| formula | space group | method | remark | formation energy per atom [eV/atom] | expt. |
|---|---|---|---|---|---|
| Zn2HgS3 | No. 24 | DFT-PBEsol | - | -0.5 | - |
| ZnY2ScC | No. 123 | DFT-PBEsol | - | -0.3 | - |
| Al4NP2Bi | Pmm2 | DFT-r2SCAN | - | -0.4 | - |
| AlBrI2 | No. 2 | PET-OMAD-S+D3(BJ) (machine-learned potential) | - | -1.1 | - |
| Zr3TiSi4 | Pm | DFT-r2SCAN | - | -0.9 | - |
| CuInSe2 | P3m1 | PET-OMat-S (machine-learned potential) | - | -0.4 | CuInSe2 (I-42d): formation enthalpy -200 kJ/mol, or -0.52 eV/atom |
| ordered AlSb0.75As0.25 | No. 215 | DFT-PBEsol | - | -0.2 | - |
| ScBiSe2Cl2 | No. 8 | DFT (LDA) | doubtful: it includes the strain energy of another functional's geometry | -1.3 | - |